Simulation summary

With DD-RSH-CAM with spin-orbit coupling, we obtain for Pb2BrCl3 (space group Pmn2_1, No. 31) a theoretical excess of the smallest direct bandgap over the fundamental bandgap at the DD-RSH-CAM level of 0.02 eV.